We ran rVV10 on hübnerite (manganese tungstate) and found that its calculated bandgap energy is 1.16 eV.